Computed values

Within DFT-r2SCAN, a neutral Hf vacancy (site 1 of 2) in Hf2TiVO8 (P1) (36-atom cell, from the pure elements) (remark: doubtful) is found to have a defect formation energy of 9.99 eV.
Within DFT-PBE, a neutral vacancy on the Na sublattice in NaYS2 (sodium yttrium sulfide) (No. 166) (28-atom cell, from the pure elements) (remark: doubtful: it includes the strain energy of another functional's geometry) is found to have a defect formation energy of 3.43 eV.
A neutral vacancy on the Te sublattice (site 1 of 2) in Hg3SeTe2 (No. 156) (24-atom cell, from the pure elements) was studied in PBE+D3(BJ), where its defect formation energy equals 2.35 eV.
A neutral As-on-In antisite in In4Sb3As (P-43m) (32-atom cell, from the pure elements) was studied in DFT (LDA) (remark: doubtful: it includes the strain energy of another functional's geometry), where its defect formation energy equals 1.35 eV.
A neutral vacancy on the Ag sublattice in LaAgO2 (No. 194) (32-atom cell, from the pure elements) was studied in MACE-MPA-0 (machine-learned potential), where its defect formation energy equals 0.78 eV.
Within PET-MAD-S 1.6 (machine-learned potential), a neutral Cu interstitial in Cd4S3Se (P3m1) (32-atom cell, from the pure elements) is found to have a defect formation energy of 1.11 eV.
A neutral vacancy on the O sublattice (site 2 of 4) in Zr2GeSiO8 (No. 35) (24-atom cell, from the pure elements) was studied in PBE+rVV10L (remark: doubtful: it includes the strain energy of another functional's geometry), where its defect formation energy equals 3.63 eV.
Within DFT-r2SCAN, a neutral vacancy on the Sb sublattice in CaZn2AsSb (No. 156) (30-atom cell, from the pure elements) (remark: doubtful: it includes the strain energy of another functional's geometry) is found to have a defect formation energy of 2.23 eV.
A neutral vacancy on the N sublattice in willemite-II silicon nitride (No. 220) (28-atom cell, N-rich) was studied in DFT (LDA) (remark: doubtful: it includes the strain energy of another functional's geometry), where its defect formation energy equals 6.24 eV.
Within MACE-MPA-0+D3(BJ) (machine-learned potential), a neutral Co-on-Ir antisite defect in IrCo3Si4 (No. 146) (32-atom cell, from the pure elements) is found to have a defect formation energy of 0.02 eV.
Within DFT (LDA), a neutral vacancy on the Te sublattice in ordered WSe1.5Te0.5 (No. 2) (24-atom cell, from the pure elements) (remark: doubtful: it includes the strain energy of another functional's geometry) is found to have a defect formation energy of 2.79 eV.
A neutral Ni-on-Pt antisite defect in FeCoPtNi (No. 123) (32-atom cell, from the pure elements) was studied in DFT-PBE, where its defect formation energy equals 0.16 eV.
Within PET-OMat-S (machine-learned potential), a neutral In-on-P antisite (site 3 of 3) in In3P2Sb (P2) (24-atom cell, from the pure elements) is found to have a defect formation energy of 1.54 eV.
Within PET-OMat-S (machine-learned potential), a neutral vacancy on the B sublattice in GaBN2 (No. 156) (36-atom cell, from the pure elements) is found to have a defect formation energy of 5.61 eV.
Within PBE+D3(BJ), neutral O at an interstitial site in α-cesium chloride (No. 221) (32-atom cell, Cs-rich) (remark: doubtful: it includes the strain energy of another functional's geometry) is found to have a defect formation energy of 1.26 eV.
A neutral Ca-on-Zn antisite defect (site 2 of 3) in CaZnO2 (No. 156) (36-atom cell, from the pure elements) was studied in PET-OMat-S (machine-learned potential), where its defect formation energy equals -3.43 eV.
A neutral Ga-on-Al antisite defect (next to 1 As and 3 P) in Al2Ga4P3As3 (No. 1) (36-atom cell, from the pure elements) was studied in DFT-PBEsol, where its defect formation energy equals 0.31 eV.
Within DFT-PBEsol, neutral H at an interstitial site in MoSi2-type FeAl2 (No. 139) (27-atom cell, from the pure elements) is found to have a defect formation energy of 0.45 eV.
A neutral vacancy on the Pd sublattice (site 1 of 2) in NbMoPd2Si2 (No. 31) (24-atom cell, from the pure elements) was studied in PET-MAD-S 1.6 (machine-learned potential), where its defect formation energy equals 1.60 eV.
A neutral vacancy on the Zr sublattice (site 2 of 2) in Zr4GaAlC2 (No. 187) (32-atom cell, from the pure elements) was studied in PET-OMat-S (machine-learned potential), where its defect formation energy equals 4.85 eV.
Within DFT-PBE, a neutral Si-on-Pd antisite defect in MnP-type palladium monosilicide (No. 62) (32-atom cell, Si-rich) (remark: doubtful: it includes the strain energy of another functional's geometry) is found to have a defect formation energy of 1.85 eV.
Within DFT-r2SCAN, a neutral vacancy on the Si sublattice (site 6 of 6) in Pt5Ni3Ge2Si6 (No. 6) (32-atom cell, from the pure elements) (remark: doubtful: it includes the strain energy of another functional's geometry) is found to have a defect formation energy of 1.14 eV.
A neutral vacancy on the S sublattice in Li2CuS2 (No. 115) (under -1.5% of biaxial strain in the (001) plane (on the ordered crystal's own axes), 30-atom cell, from the pure elements) was studied in SevenNet-l3i5 (machine-learned potential), where its defect formation energy equals 0.32 eV.
A neutral vacancy on the N sublattice in ScV2N2Br (No. 187) (24-atom cell, from the pure elements) was studied in SevenNet-0 (machine-learned potential), where its defect formation energy equals 3.28 eV.